HSE06 predicts that C on Al's site next to a vacancy of O in α-Al2O3 in R-3c (remark: C_Al–v_O(-4) can rearrange into a lower defect; C_Al–v_O(-4) may not be converged; C_Al–v_O can rearrange into a lower defect; the host may rearrange around C_Al–v_O(-4); the host may rearrange around C_Al(-3)) has a pair binding energy ((C_Al–V_O)^{4-} formed from C_Al^{3-} + V_O^{-}, energy cost of separating the pair) of 2.18 eV.

PBE0 gives La on Hf's site next to La on Hf's site in monoclinic HfO2 in P21/c a pair binding energy ((La_Hf–La_Hf)^{2-} formed from La_Hf^{-} + La_Hf^{-}, energy cost of separating the pair) of -0.07 eV.